formula & space group & system & functional & density of states within about 0.4 eV of the Fermi level [states/eV per atom] \\
\hline
CuAl$_3$ & C2/m, monoclinic & - & DFT (PBEsol) & 0.345 \\
Al$_2$Cu & P$\bar{3}$m1, trigonal & neutral carbon interstitial defect (C$_\text{i}$), 27-atom cell & DFT (LDA) & 0.284 \\